| compound | space group | theory | d_min(N–first shell) [Å] | maximum first-shell bond length around nitrogen [Å] |
|---|---|---|---|---|
| Ta2WCN2 | Pm | GGA-PBE | 2.042 | 2.182 |
| In3Ga3NAs5 | Pm, no. 6 | GGA-PBEsol | 1.958 | 2.303 |
| InGaN2 | Cm | GGA-PBEsol | 1.917 | 2.175 |
| Ta3NbCN3 | Cm, no. 8 | r²SCAN | 1.991 | 2.112 |
| Y6ScGaN8 | C2/m, no. 12 | GGA-PBEsol | 2.245 | 2.439 |
| GaAlBN3 | Cm | r2SCAN+D3(BJ) | 1.485 | 1.845 |
| ordered W0.25Mo0.75N | C2/m, no. 12 | r²SCAN | 2.149 | 2.224 |
| Sn2GeSi3N8 | Pm | r²SCAN | 1.733 | 2.027 |
| Sc3Y2Al3N8 | Cm, no. 8 | r²SCAN | 1.927 | 2.402 |
| ZrMo5N6 | C2/m, no. 12 | r²SCAN | 2.146 | 2.280 |
| InAl2N3 | Cm, no. 8 | GGA-PBEsol | 1.842 | 2.155 |
| ordered Ge2.5Si0.5N4 | Pm, no. 6 | GGA-PBEsol | 1.739 | 1.873 |
| ordered Ta0.2Nb0.8N | Cm, no. 8 | r²SCAN | 2.215 | 2.246 |
| Zn2GeSiN4 | P21, no. 4 | LDA | 1.744 | 2.028 |
| ZrTi5N6 | C2/m, no. 12 | GGA-PBEsol | 2.066 | 2.194 |
| YSc2In2N5 | Cm, no. 8 | GGA-PBE | 2.249 | 2.464 |
| HfSi5N8 | Pm, no. 6 | GGA-PBEsol | 1.689 | 1.816 |
| Li4ScNbN4 | P2/m, no. 10 | GGA-PBEsol | 1.967 | 2.218 |